Relaxed structures from a DFT study of C on O's site next to a vacancy of O in SiO2 (P3221)

They can include metastable forms and reference structures, such as a clean host or a free molecule. Learned potentials proposed many of the starting structures, and made any amorphous part.

A periodic cell (CO94Si48, charge -2), relaxed in HSE06:
143
Lattice="-12.2981 4.2602 0 -2.4596 -12.7805 0 7.3788 4.2602 10.8321" pbc="T T T"
Si -8.586 -6.24 0.009
Si -11.047 -1.983 0.002
Si -6.066 -2.018 0.014
Si -1.173 -1.921 0.047
Si -8.552 2.264 0.032
O -4.665 -10.448 0.478
O -9.582 -1.745 0.643
O -2.185 -6.061 0.655
O -12.082 -6.029 0.683
O -7.152 -5.996 0.688
O -4.633 -1.818 0.696
O -11.972 2.361 0.706
O -7.096 2.548 0.651
Si -3.772 -11.788 0.842
O -2.226 -11.245 0.929
O -9.614 -6.776 1.127
O -4.686 -6.743 1.101
O -7.122 -2.511 1.132
O -4.668 1.735 1.071
O -2.137 -2.645 1.178
O -12.031 -2.51 1.15
O -9.499 1.772 1.236
Si -1.2 -6.597 1.837
Si -11.053 -6.525 1.811
Si -6.102 -6.511 1.806
Si -8.567 -2.254 1.787
Si -3.568 -2.306 1.815
Si -6.078 2 1.777
Si -10.97 1.961 1.872
O -6.624 -7.89 2.444
O -9.088 -3.629 2.435
O -6.614 0.624 2.422
O -1.608 0.572 2.394
O -1.673 -7.959 2.468
O -11.54 -7.908 2.467
O -4.121 -3.666 2.486
O -11.414 0.57 2.543
O -1.095 -5.394 2.927
O -10.925 -5.409 2.965
O -6.004 -5.406 2.974
O -3.497 -1.169 2.966
O 1.369 -1.153 3.014
O -8.46 -1.143 2.953
O -5.974 3.089 2.962
Si -2.825 -8.753 3.492
Si -2.543 0.005 3.543
Si -7.516 -8.54 3.611
Si -9.995 -4.269 3.607
Si -5.059 -4.281 3.637
Si -0.167 -4.289 3.608
Si -7.519 -0.008 3.597
Si -10.005 4.266 3.646
O -3.499 -7.316 4.177
O -6.013 -3.13 4.243
O -1.077 -3.107 4.223
O -3.489 1.126 4.227
O -8.474 -7.425 4.27
O -10.909 -3.135 4.28
O -8.444 1.121 4.269
O 1.41 1.147 4.325
O -9.024 -4.905 4.724
O -6.566 -0.631 4.74
O -1.614 -0.591 4.73
O -1.699 -9.089 4.793
O -4.168 -4.872 4.835
O 0.702 -4.912 4.812
O -9.032 3.623 4.766
O -4.119 3.621 4.763
Si -8.535 -6.279 5.408
Si -3.592 -6.297 5.373
Si 1.273 -6.275 5.433
Si -6.087 -2.02 5.405
Si -1.121 -1.975 5.369
Si -3.583 2.238 5.389
Si -8.519 2.252 5.417
Si 1.294 2.342 5.421
O -7.071 -6.053 6.034
O 0.333 -1.767 6.03
O -9.566 -1.692 6.032
O -2.175 -5.99 6.096
O -4.646 -1.803 6.088
O -7.068 2.5 6.06
O -2.167 2.487 6.1
O 2.755 2.558 6.099
O -4.603 -6.814 6.543
O -7.129 -2.5 6.531
O -2.132 -2.435 6.536
O -4.619 1.749 6.537
O 0.284 -6.777 6.594
O 2.776 -2.504 6.579
O 0.321 1.779 6.606
O -7.09 6.046 6.565
Si -6.041 -6.521 7.186
Si -1.166 -6.5 7.234
Si -3.577 -2.254 7.208
Si -8.581 -2.245 7.189
Si 1.319 -2.245 7.211
Si -6.049 2.029 7.22
Si -1.131 2.016 7.236
Si 3.767 2.057 7.246
O 3.128 -7.861 7.782
O -1.691 -7.859 7.916
O -3.973 -3.668 7.864
O 0.787 -3.607 7.877
O -1.645 0.637 7.9
O 3.254 0.65 7.856
O -6.571 0.662 7.89
O -4.11 4.921 7.903
O 3.847 -5.375 8.334
O -5.943 -5.348 8.287
O -5.982 3.179 8.347
O -1.085 -5.356 8.378
O -3.528 -1.116 8.354
O 1.39 -1.114 8.356
O -1.077 3.131 8.404
O 3.875 3.118 8.44
Si -5 -4.246 8.967
Si -0.166 -4.213 9.03
Si -7.529 0.009 9.018
Si -2.622 0.032 9.027
Si 2.334 0.017 9.011
Si -5.091 4.336 9.044
Si 2.273 -8.424 9.083
Si -0.144 4.264 9.06
O 1.172 -7.24 9.432
O -5.871 -3.016 9.502
O -1.107 -3.053 9.64
O 3.817 -3.118 9.647
O -3.566 1.178 9.647
O 1.384 1.132 9.678
O -1.093 5.377 9.735
O -6.013 5.496 9.653
O -4.177 -4.9 10.193
O 0.729 -4.798 10.234
O -6.615 -0.626 10.176
O -1.732 -0.589 10.223
O 3.265 -0.625 10.158
O 0.802 3.628 10.203
O -4.185 3.664 10.204
C 5.7 3.972 10.495
Si 1.227 -6.263 10.716
Si -6.107 -2.036 10.768
Si 3.755 -2.011 10.822

A periodic cell (CO94Si48, charge +1, net moment 1 μB), relaxed in HSE06:
143
Lattice="-12.2981 4.2602 0 -2.4596 -12.7805 0 7.3788 4.2602 10.8321" pbc="T T T"
Si -6.067 -10.522 0.007
Si -1.034 -2.016 0.044
Si -8.486 2.253 0.006
O -2.15 -6.093 0.528
O -11.822 2.623 0.499
O -4.606 -10.275 0.633
O -12.001 -6.064 0.614
O -7.064 -6.036 0.618
O -9.513 -1.759 0.629
O -4.52 -1.821 0.606
O -7.029 2.503 0.635
O -9.519 -6.771 1.119
O -2.165 -11.05 1.16
O -4.611 -6.702 1.206
O -11.979 -2.472 1.165
O -7.022 -2.431 1.167
O -9.456 1.759 1.201
O -4.593 1.772 1.184
C -1.895 -2.709 1.508
Si -1.165 -6.491 1.741
Si -10.929 2.092 1.745
Si -3.615 -10.775 1.805
Si -10.974 -6.543 1.753
Si -6.093 -6.524 1.81
Si -8.49 -2.218 1.782
Si -6.053 2.006 1.821
Si -3.633 -2.282 1.886
O -6.593 -7.919 2.438
O -8.985 -3.62 2.425
O 0.673 -3.49 2.366
O -11.452 -7.896 2.463
O -1.64 -7.832 2.482
O -4.303 -3.612 2.502
O -6.572 0.626 2.472
O -1.709 0.65 2.471
O -1.185 -5.26 2.791
Si -0.9 -3.669 2.751
O -3.509 -9.633 2.939
O -10.898 -5.384 2.884
O 1.394 -1.067 2.921
O -6.114 -5.423 2.993
O -8.462 -1.125 2.967
O -3.625 -1.085 2.981
O -6.008 3.124 2.982
Si -9.926 -4.299 3.515
Si -7.531 -8.511 3.611
Si -2.601 -8.486 3.599
Si -5.203 -4.274 3.65
Si -7.521 0.011 3.62
Si -2.654 0.033 3.626
Si -9.96 4.294 3.609
O -3.562 -7.36 4.229
O -8.466 -7.344 4.223
O -10.913 -3.133 4.185
O 1.427 1.197 4.245
O -6.141 -3.152 4.317
O -1.166 -3.141 4.25
O -8.467 1.144 4.257
O -3.566 1.179 4.286
O -1.672 -9.096 4.773
O -9.107 -4.865 4.781
O -4.237 -4.885 4.786
O -6.635 -0.632 4.81
O -1.712 -0.616 4.765
O -9.063 3.646 4.779
O -4.165 3.67 4.802
Si -8.557 -6.265 5.411
Si -3.688 -6.263 5.397
Si -6.092 -2.005 5.446
Si -1.195 -2.006 5.392
Si -8.548 2.263 5.416
Si 1.297 2.298 5.413
Si -3.644 2.29 5.451
Si 1.44 -6.768 5.608
O -4.618 -1.788 6.041
O 0.276 -1.796 6.011
O -7.122 -5.999 6.077
O -2.245 -5.984 6.065
O -9.523 -1.916 6.14
O -7.105 2.502 6.083
O -2.191 2.538 6.098
O 2.738 2.581 6.094
O 0.185 -6.698 6.49
O 0.278 1.774 6.543
O -7.121 6.017 6.549
O -4.668 -6.804 6.55
O -2.166 -2.507 6.577
O 2.731 -2.516 6.553
O -4.65 1.773 6.602
O -7.039 -2.504 6.664
Si -6.105 -6.533 7.215
Si -1.279 -6.487 7.226
Si -3.62 -2.268 7.221
Si 1.273 -2.267 7.186
Si -6.106 2.005 7.246
Si -1.165 2.006 7.222
Si 3.738 1.998 7.225
Si -8.459 -2.334 7.353
O -1.69 -7.9 7.84
O 0.775 -3.667 7.819
O -1.683 0.618 7.847
O 3.197 0.616 7.832
O -4.165 4.861 7.839
O -4.137 -3.644 7.875
O -6.641 0.629 7.895
O 3.273 -7.969 7.952
O 1.336 -1.149 8.348
O -5.995 -5.421 8.373
O -1.093 -5.399 8.376
O 3.811 -5.425 8.43
O -3.554 -1.137 8.369
O -6.034 3.121 8.408
O -1.05 3.092 8.411
O 3.842 3.1 8.401
Si -5.065 -4.283 9.029
Si -0.137 -4.261 9.008
Si -2.609 -0.003 9.011
Si 2.282 -0.021 9.001
Si -0.115 4.235 9.04
Si -5.069 4.251 9.024
Si 2.306 -8.578 9.116
Si -7.552 -0.006 9.062
O -1.067 -3.116 9.635
O 1.379 -7.396 9.685
O 3.743 -3.183 9.692
O -6.021 -3.149 9.662
O -3.535 1.133 9.676
O 1.372 1.118 9.678
O -5.966 5.42 9.674
O -1.038 5.375 9.696
O 3.232 -0.654 10.138
O -4.118 -4.905 10.18
O 0.789 -4.899 10.159
O -6.607 -0.642 10.2
O -1.664 -0.623 10.163
O -4.118 3.637 10.172
O 0.885 3.639 10.154
O 5.645 3.587 10.307
Si -6.088 -2.034 10.826
Si -1.137 -2.002 10.796
Si 3.73 -2.025 10.812
Si -3.596 2.261 10.824
Si 1.377 2.256 10.821

A periodic cell (CO94Si48, charge +2), relaxed in HSE06:
143
Lattice="-12.2981 4.2602 0 -2.4596 -12.7805 0 7.3788 4.2602 10.8321" pbc="T T T"
Si -6.059 -10.491 0.013
Si -13.385 -6.223 0.027
Si -8.523 -6.237 0.045
Si -11.002 -2.061 0.015
O -2.175 -6.159 0.454
O -11.827 2.817 0.459
O -4.59 -10.244 0.611
O -4.645 -1.851 0.593
O -9.545 -1.809 0.638
O -6.993 2.463 0.606
O -11.954 -5.988 0.715
O -7.055 -6.005 0.666
O -2.136 -10.996 1.14
O -9.464 1.843 1.145
O -4.618 -6.761 1.212
O -9.495 -6.73 1.234
O -12.012 -2.526 1.187
O -7.103 -2.538 1.194
O -4.559 1.735 1.178
C -1.921 -2.566 1.323
Si -1.208 -6.5 1.697
Si -10.922 2.186 1.676
Si -3.581 -10.715 1.782
Si -6.089 -6.545 1.838
Si -3.719 -2.326 1.798
Si -8.56 -2.247 1.831
Si -6.032 1.961 1.8
Si -10.954 -6.506 1.867
O 0.642 -3.428 2.179
O -6.544 0.575 2.441
O -1.657 0.681 2.42
O -11.466 -7.892 2.498
O -6.627 -7.928 2.45
O -1.685 -7.76 2.549
O -4.202 -3.68 2.485
O -1.273 -5.158 2.618
O -9.128 -3.563 2.559
Si -0.884 -3.618 2.634
O -3.516 -9.599 2.935
O -3.388 -1.163 2.855
O -8.485 -1.088 2.941
O 1.367 -1.063 2.914
O -6.035 -5.459 3.033
O -5.994 3.062 2.971
O -10.899 -5.41 3.056
Si -7.521 -8.585 3.621
Si -7.527 0.02 3.595
Si -2.569 0.05 3.583
Si -9.991 4.297 3.627
Si -2.621 -8.469 3.65
Si -9.907 -4.343 3.714
Si -5.116 -4.316 3.67
O -1.218 -3.001 4.06
O -3.603 1.084 4.231
O -8.433 1.191 4.213
O 1.342 1.173 4.226
O -8.473 -7.506 4.336
O -3.596 -7.386 4.325
O -6.024 -3.133 4.268
O -8.854 -4.98 4.742
O -10.786 -3.372 4.698
O -1.682 -9.114 4.791
O -4.152 -4.886 4.824
O -6.646 -0.637 4.787
O -1.643 -0.552 4.752
O -9.131 3.642 4.821
O -4.1 3.586 4.76
Si -1.178 -1.983 5.327
Si -6.07 -2 5.405
Si -3.644 2.195 5.415
Si -8.567 2.256 5.416
Si 1.282 2.269 5.404
Si -8.47 -6.364 5.459
Si -3.61 -6.259 5.474
O 0.298 -1.887 5.936
O -2.183 2.394 6.048
O 2.763 2.47 6.018
Si 1.674 -6.927 6.099
O -7.028 -6.118 6.118
O -2.123 -6.026 6.058
O -4.634 -1.733 6.058
O -9.505 -1.501 6.085
O -7.131 2.517 6.094
O 2.73 -2.582 6.546
O -2.178 -2.513 6.467
O -7.08 -2.543 6.574
O -4.675 1.724 6.564
O 0.304 1.767 6.581
O -7.07 6.052 6.629
O -4.553 -6.737 6.691
O 0.308 -6.655 6.795
Si -3.598 -2.26 7.185
Si 1.264 -2.321 7.158
Si -8.465 -2.096 7.189
Si -6.114 2.002 7.228
Si -1.161 1.972 7.22
Si 3.73 1.954 7.192
Si -6.021 -6.522 7.304
Si -1.223 -6.48 7.306
O 2.743 -7.692 7.447
O 0.717 -3.669 7.848
O -4.124 -3.645 7.81
O -1.681 -7.897 7.897
O -6.666 0.634 7.893
O -1.634 0.599 7.905
O 3.221 0.603 7.877
O -4.088 4.899 7.983
O 1.316 -1.157 8.275
O -1.123 3.128 8.345
O 3.734 3.128 8.328
O -6.006 -5.353 8.421
O -3.488 -1.173 8.366
O -6.005 3.137 8.377
O 3.942 -5.545 8.534
O -1.198 -5.359 8.453
Si 2.184 -8.489 8.9
Si -5.011 -4.227 9.023
Si -0.197 -4.241 9.05
Si 2.243 -0.056 8.984
Si -2.591 -0.019 9.044
Si -0.179 4.233 9.025
Si -7.507 -0.01 9.104
Si -5.049 4.219 9.069
O 1.387 -7.365 9.675
O 3.694 -3.248 9.674
O -5.906 -3.057 9.678
O -1.089 -3.085 9.709
O -3.567 1.106 9.666
O 1.308 1.064 9.664
O -1.088 5.387 9.676
O 5.821 3.707 9.845
O -5.976 5.378 9.78
O -4.038 -4.855 10.145
O 3.17 -0.707 10.137
O 0.765 -4.884 10.177
O -6.522 -0.558 10.247
O -1.686 -0.604 10.243
O -4.163 3.59 10.242
O 0.746 3.573 10.174
Si 6.418 2.45 10.676
Si 3.682 -2.084 10.791
Si 1.234 2.185 10.814
Si -1.073 6.544 10.795

A periodic cell (CO94Si48, charge +3, net moment 1 μB), relaxed in HSE06:
143
Lattice="-12.2981 4.2602 0 -2.4596 -12.7805 0 7.3788 4.2602 10.8321" pbc="T T T"
Si -5.913 -10.553 0.095
Si -13.399 -6.318 0.057
Si -1.085 -2.341 0.121
O -6.99 -6.068 0.522
O -2.099 -6.144 0.464
O -9.523 -1.84 0.456
O -6.797 2.571 0.509
O -11.887 -6.083 0.551
O -4.448 -1.946 0.584
O -4.463 -10.23 0.707
O -11.888 1.847 0.801
O -9.42 -6.786 1.123
O -6.989 -2.315 1.139
O -4.548 -6.683 1.182
O -11.947 -2.473 1.192
O -2.016 -10.941 1.335
O -4.449 1.795 1.296
O -9.121 1.961 1.345
O -1.996 -2.811 1.514
Si -8.504 -2.162 1.647
Si -10.871 -6.48 1.725
Si -1.154 -6.509 1.713
Si -6.04 -6.472 1.757
Si -5.937 2.121 1.802
Si -3.496 -10.687 1.914
Si -3.63 -2.285 1.913
C -11.678 1.166 1.988
O -8.902 -3.499 2.445
O -11.372 -7.78 2.529
O -6.507 -7.826 2.489
O -1.636 -7.78 2.547
O -6.575 0.791 2.5
O -1.558 0.707 2.551
Si -10.063 1.869 2.6
O -1.209 -5.21 2.706
O -4.114 -3.598 2.657
Si -0.96 -3.647 2.732
O -8.61 -0.907 2.683
O -10.82 -5.271 2.795
O -6.111 -5.272 2.839
O -3.469 -1.028 2.864
O -5.983 3.261 2.932
O -3.496 -9.554 3.058
O 1.691 -1.05 3.279
Si -9.875 -4.203 3.489
Si -7.645 0.105 3.452
Si -7.488 -8.418 3.623
Si -5.256 -4.195 3.65
Si -2.59 0.111 3.624
Si -2.604 -8.38 3.693
Si -9.762 4.507 3.785
O -8.842 1.331 3.884
O -10.875 -3.048 4.147
O -6.183 -2.965 4.133
O -8.414 -7.252 4.24
O -1.298 -3.06 4.153
O -3.562 1.228 4.229
O -3.544 -7.222 4.293
O 1.597 1.36 4.414
O -9.118 -4.792 4.779
O -7.002 -0.566 4.758
O -1.761 -0.575 4.822
O -4.188 3.693 4.824
O -1.678 -8.972 4.878
O -4.511 -4.853 4.905
O -8.79 3.846 4.908
Si -8.583 -6.186 5.428
Si -1.363 -2.015 5.403
Si -6.317 -1.931 5.363
Si -8.617 2.325 5.353
Si -3.65 2.305 5.436
Si -3.868 -6.203 5.496
Si 1.231 -6.929 5.645
Si 1.31 2.459 5.566
O -7.138 2.097 5.868
O -4.888 -1.665 6.046
O 0.08 -1.93 6.085
O -2.217 2.55 6.122
O -0.187 -6.694 6.172
O -7.206 -5.871 6.183
O -2.535 -5.777 6.293
O 2.586 -2.519 6.34
O 2.704 2.828 6.322
O -2.454 -2.594 6.414
O 2.426 -6.534 6.538
O -7.288 -2.574 6.472
O -4.663 1.711 6.55
O -7.194 6.058 6.503
O -4.847 -6.894 6.567
O 0.258 1.831 6.604
Si -3.853 -2.276 7.145
Si -6.148 1.818 7.138
Si -1.435 -6.461 7.215
Si 1.197 -2.334 7.165
Si -6.24 -6.55 7.286
Si -1.209 2.006 7.259
Si 3.74 2.045 7.306
Si -8.527 -2.513 7.463
O -1.838 -7.898 7.783
O 0.86 -3.755 7.831
O -4.417 -3.634 7.8
O -6.629 0.461 7.847
O -1.735 0.596 7.825
O 3.144 0.635 7.784
O -4.431 4.864 7.82
O -8.757 -3.902 8.228
O -6.223 3.014 8.227
O -3.603 -1.207 8.311
O 1.353 -1.196 8.284
O -0.972 -5.521 8.406
O -6.035 -5.557 8.543
O 3.829 -5.548 8.471
O -1.105 3.058 8.485
O 3.996 2.982 8.596
Si -5.25 4.077 8.944
Si -0.04 -4.368 9.03
Si -2.639 -0.102 8.964
Si 2.29 -0.075 8.959
Si -0.121 4.197 9.048
Si -5.114 -4.34 9.07
Si -7.525 -0.118 9.06
Si 4.941 4.059 9.316
O -0.995 -3.232 9.633
O 3.785 -3.26 9.657
O -3.618 0.953 9.681
O 1.376 1.02 9.705
O -6.059 -3.283 9.837
O -6.185 5.124 9.786
O -0.984 5.303 9.841
O 1.583 -7.532 9.891
O 3.289 -0.719 10.044
O -4.231 3.448 10.014
O 1.018 3.594 10.032
O -3.998 -4.914 10.098
O -1.647 -0.731 10.068
O 0.917 -4.994 10.159
O -6.556 -0.708 10.197
O 5.776 3.359 10.539
Si -1.076 -2.069 10.743
Si -3.641 2.145 10.744
Si 3.772 -2.079 10.752
Si 1.425 2.222 10.764
Si -0.921 6.576 10.82

A periodic cell (CO94Si48, charge +4), relaxed in HSE06:
143
Lattice="-12.2981 4.2602 0 -2.4596 -12.7805 0 7.3788 4.2602 10.8321" pbc="T T T"
Si -13.39 -6.297 0.048
Si -5.919 -10.527 0.072
Si -1.184 -2.305 0.085
O -6.994 -6.062 0.526
O -2.101 -6.112 0.478
O -9.519 -1.84 0.476
O -6.803 2.589 0.523
O -11.885 -6.06 0.56
O -4.466 -1.932 0.581
O -4.459 -10.232 0.675
O -11.902 1.903 0.847
O -9.425 -6.795 1.12
O -6.984 -2.325 1.143
O -4.548 -6.685 1.18
O -11.939 -2.523 1.162
O -2.017 -10.956 1.31
O -4.443 1.818 1.283
O -9.131 1.882 1.284
O -2.018 -2.764 1.504
Si -10.871 -6.484 1.726
Si -1.131 -6.513 1.689
Si -8.496 -2.179 1.66
Si -6.039 -6.469 1.757
Si -5.925 2.136 1.805
Si -3.495 -10.682 1.887
Si -3.692 -2.242 1.933
C 0.58 -2.913 1.971
O -11.399 -7.796 2.507
O -6.511 -7.818 2.493
O -8.896 -3.514 2.456
O -1.56 0.712 2.533
O -6.557 0.79 2.488
O -1.635 -7.724 2.582
O -1.071 -5.153 2.634
Si -9.943 1.877 2.612
O -4.083 -3.581 2.68
Si -1.045 -3.593 2.726
O -8.596 -0.911 2.694
O -10.809 -5.297 2.821
O -6.09 -5.261 2.835
O -3.49 -0.992 2.872
O -5.979 3.261 2.947
O -3.484 -9.542 3.023
O 1.682 -1.08 3.237
Si -7.601 0.086 3.447
Si -9.874 -4.213 3.502
Si -7.492 -8.401 3.63
Si -2.601 0.155 3.62
Si -2.613 -8.374 3.694
Si -5.243 -4.196 3.663
Si -9.793 4.514 3.766
O -8.814 1.342 3.867
O -10.877 -3.043 4.133
O -6.164 -2.959 4.137
O -1.272 -2.975 4.133
O -8.427 -7.233 4.233
O -3.569 1.281 4.203
O -3.577 -7.238 4.297
O 1.544 1.346 4.384
O -9.122 -4.779 4.808
O -6.968 -0.559 4.765
O -1.78 -0.527 4.829
O -4.196 3.729 4.846
O -1.682 -8.974 4.87
O -4.486 -4.85 4.909
O -8.832 3.845 4.892
Si -8.579 -6.181 5.437
Si -6.28 -1.927 5.374
Si -1.353 -1.949 5.422
Si -8.614 2.344 5.377
Si -3.651 2.334 5.433
Si -3.849 -6.206 5.501
Si 1.3 2.452 5.55
Si 1.281 -6.887 5.628
O -7.137 2.136 5.888
O -4.842 -1.662 6.033
O 0.104 -1.871 6.067
O -2.214 2.554 6.117
O -0.114 -6.701 6.226
O -7.19 -5.883 6.181
O -2.478 -5.8 6.242
O 2.582 -2.537 6.328
O 2.711 2.785 6.285
O 2.508 -6.433 6.449
O -2.418 -2.584 6.419
O -7.228 -2.562 6.504
O -4.659 1.715 6.539
O -7.175 6.05 6.521
O -4.811 -6.863 6.607
O 0.261 1.827 6.598
Si -3.827 -2.279 7.148
Si -6.133 1.822 7.144
Si -1.408 -6.473 7.21
Si 1.195 -2.33 7.16
Si -1.207 1.999 7.249
Si -6.222 -6.536 7.296
Si 3.739 2.03 7.292
Si -8.507 -2.475 7.442
O -1.815 -7.919 7.756
O 0.813 -3.754 7.791
O -4.386 -3.647 7.787
O -6.624 0.464 7.839
O -1.717 0.578 7.805
O 3.156 0.618 7.783
O -4.395 4.87 7.842
O -8.809 -3.874 8.171
O -3.589 -1.217 8.321
O 1.372 -1.216 8.296
O -6.185 3.007 8.251
O -1.003 -5.523 8.419
O 3.84 -5.539 8.485
O -1.107 3.051 8.479
O -6.047 -5.536 8.556
O 3.977 2.978 8.586
Si -0.063 -4.357 9.015
Si -2.623 -0.102 8.954
Si 2.294 -0.076 8.961
Si -5.207 4.068 8.951
Si -0.115 4.194 9.018
Si -5.107 -4.322 9.061
Si -7.518 -0.102 9.063
Si 4.9 4.097 9.266
O -1.005 -3.213 9.622
O 3.799 -3.233 9.648
O -3.599 0.987 9.63
O 1.372 1.025 9.689
O -6.044 -3.246 9.809
O -6.145 5.121 9.805
O -0.966 5.33 9.783
O 1.548 -7.509 9.863
O 1.003 3.599 10.032
O 0.913 -4.967 10.139
O -4.013 -4.902 10.115
O -1.651 -0.713 10.085
O 3.293 -0.694 10.063
O -4.213 3.477 10.068
O -6.55 -0.675 10.211
O 5.76 3.402 10.503
Si -1.08 -2.062 10.745
Si -3.62 2.132 10.735
Si 1.406 2.222 10.75
Si 3.77 -2.066 10.755
Si -0.899 6.58 10.781

A periodic cell (CO94Si48, charge +2), relaxed in HSE06:
143
Lattice="-12.2981 4.2602 0 -2.4596 -12.7805 0 7.3788 4.2602 10.8321" pbc="T T T"
Si -6.005 -10.541 0.033
Si -13.428 -6.31 0.014
Si -10.988 -2.046 0.007
Si -1.137 -2.186 0.128
O -2.16 -6.132 0.464
O -4.536 -10.282 0.634
O -11.952 -6.082 0.604
O -7.04 -6.089 0.602
O -4.505 -1.908 0.59
O -9.513 -1.812 0.616
O -6.899 2.533 0.59
O -12.013 2.387 0.818
O -9.49 -6.812 1.147
O -2.105 -11.06 1.205
O -4.589 -6.742 1.196
O -12.007 -2.382 1.223
O -7.002 -2.444 1.177
O -4.513 1.772 1.237
O -9.333 2.003 1.229
O -2.071 -2.743 1.484
Si -1.227 -6.484 1.728
Si -3.561 -10.762 1.826
Si -10.946 -6.549 1.764
Si -6.066 -6.536 1.804
Si -8.482 -2.226 1.775
C -11.813 0.683 1.807
Si -5.99 2.029 1.83
Si -3.692 -2.266 1.914
Si -10.757 2.081 1.909
O -11.462 -7.878 2.499
O -6.549 -7.904 2.493
O -1.658 -7.818 2.504
O -8.947 -3.615 2.46
O -6.548 0.655 2.475
O -1.655 0.658 2.491
O -4.164 -3.62 2.595
Si -1.084 -3.682 2.683
O -1.438 -5.241 2.78
O -10.88 -5.372 2.873
O -6.079 -5.374 2.928
O -8.475 -1.079 2.908
O -3.547 -1.055 2.929
O -3.497 -9.629 2.965
O -5.986 3.152 2.985
O 1.455 -1.096 3.075
Si -9.923 -4.286 3.519
Si -7.519 -8.491 3.642
Si -2.61 -8.47 3.632
Si -7.539 0.043 3.592
Si -2.626 0.088 3.637
Si -5.194 -4.27 3.672
Si -9.913 4.336 3.697
O -1.392 -3.025 4.098
O -8.449 -7.31 4.238
O -10.918 -3.111 4.164
O -8.515 1.186 4.182
O -3.587 -7.36 4.264
O -6.12 -3.094 4.253
O -3.575 1.211 4.268
O 1.442 1.213 4.32
O -1.681 -9.075 4.809
O -9.151 -4.849 4.818
O -6.718 -0.621 4.818
O -1.729 -0.559 4.812
O -4.315 -4.906 4.852
O -8.994 3.696 4.85
O -4.189 3.679 4.854
Si -3.752 -6.286 5.449
Si -8.572 -6.244 5.433
Si -6.129 -1.989 5.431
Si -1.264 -2 5.355
Si -8.548 2.25 5.405
Si -3.653 2.292 5.472
Si 1.28 2.327 5.474
Si 1.4 -6.877 5.64
O 0.238 -1.943 5.918
O -4.656 -1.729 6.017
O -2.325 -5.974 6.133
O -7.15 -5.925 6.111
O -7.094 2.394 6.055
O -2.2 2.534 6.119
O 2.721 2.63 6.154
O -9.574 -2.133 6.278
O 0.099 -6.751 6.44
O 2.704 -2.552 6.506
O -2.221 -2.532 6.528
O -4.742 -6.852 6.584
O -7.046 -2.575 6.633
O -4.639 1.735 6.623
O 0.258 1.79 6.596
O -7.136 6.006 6.557
Si 1.24 -2.325 7.132
Si -6.169 -6.525 7.249
Si -1.321 -6.52 7.241
Si -3.668 -2.266 7.182
Si -6.113 1.922 7.239
Si 3.729 1.984 7.243
Si -1.196 2.004 7.266
Si -8.422 -2.467 7.422
O -1.732 -7.937 7.845
O -4.23 -3.65 7.779
O 0.772 -3.711 7.81
O 3.174 0.597 7.82
O -4.349 4.909 7.837
O -6.63 0.539 7.884
O -1.735 0.624 7.889
O -8.865 -3.842 8.128
O 1.279 -1.159 8.249
O -1.069 -5.463 8.403
O -3.56 -1.19 8.37
O -6.108 3.051 8.394
O -5.998 -5.47 8.459
O 3.846 -5.523 8.457
O -1.093 3.085 8.463
O 3.874 3.052 8.451
Si -5.049 -4.287 9.007
Si -0.114 -4.316 9.017
Si -2.63 -0.061 9.046
Si 2.239 -0.073 8.953
Si -5.122 4.15 9.017
Si -7.539 -0.076 9.063
Si -0.128 4.213 9.068
Si 4.803 4.121 9.197
O 1.444 -7.457 9.748
O 3.733 -3.256 9.66
O -6.006 -3.192 9.704
O -1.055 -3.189 9.654
O 1.349 1.063 9.669
O -3.59 0.987 9.795
O -6.045 5.213 9.847
O -1.009 5.365 9.764
O -4.047 3.513 10.008
O -3.995 -4.86 10.089
O 0.843 -4.945 10.149
O 3.18 -0.734 10.082
O 0.912 3.601 10.145
O -6.588 -0.669 10.22
O -1.641 -0.693 10.151
O 5.566 3.419 10.452
Si -1.12 -2.062 10.801
Si 3.712 -2.087 10.764
Si 1.364 2.204 10.798
Si -0.988 6.591 10.807
